compound; space group; measured; theory; remark; formation energy [eV per atom]
orthorhombic La₂Co₂GaAs; Imm2; -; GGA-PBEsol; -; -0.6
hexagonal ZrMoSe₄; P6̄m2; -; rVV10; -; -0.8
HfSn2S3Se3; Cm; -; DFT-LDA; doubtful: it includes the strain energy of another functional's geometry; -0.7
LiAgTe; F-43m; -; GGA-PBEsol; -; -0.5
hexagonal Fe₇Ge₄; P6̄m2; -; GGA-PBE; -; -0.1
cubic SnZr₃Ge₄; P4̄3m; -; r2SCAN meta-GGA; -; 0.2
rhombohedral RbBiS₂; R3̄m; -; MACE-MPA-0 (machine-learned potential); -; -0.8
rhombohedral Li₂Co₃BiO₈; R3̄m; -; PBE+U; -; -1.6
Sb2PAs; P213; -; PET-OMAD-S (machine-learned potential); -; 0.3
Rb4MoS4; P-43m; -; PET-OMat-S (machine-learned potential); -; -0.9
rhombohedral In₃AlAs₃Bi; R3m; -; GGA-PBEsol; -; -0.1
AuInO2; P4/mmm; -; vdW-DF2; doubtful: it includes the strain energy of another functional's geometry; -0.3
orthorhombic ScInS₂Te; Imm2; -; GGA-PBE; -; -0.9
trigonal Fe₃Ir₄Ni₂Si₃; P3̄m1; -; MACE-MPA-0 (machine-learned potential); -; -0.3
orthorhombic In₂BSb₃; Imm2; -; PBE+D3; doubtful: it includes the strain energy of another functional's geometry; 0.2
orthorhombic CsMnPtF₅; Imma; -; PBE+U; -; -2.4
Cu3Au-type NiPt₃; -; -; GGA-PBE; -; -0.1
cubic Sc₃GaC; Pm3̄m; -; RPBE; -; -0.7
CoCuAl4; P4/mmm; -; TPSS; doubtful: it includes the strain energy of another functional's geometry; -0.2
AlAsO4; P3221; formation enthalpy -1431.1 kJ/mol (298.15 K); rSCAN; -; -2.2
Fe8Co5Ni3; P2/m; -; MACE-MPA-0 (machine-learned potential); doubtful: it relaxed to a cell whose proportions differ from the given one's by over 8%; 0.0
HfAlC2; R-3m; -; PW91; -; -0.2
rhombohedral AgIn₂; R3̄m; -; AM05; -; 0.1
LaSc2AlN4; P2/m; -; GGA-PBEsol; -; -1.4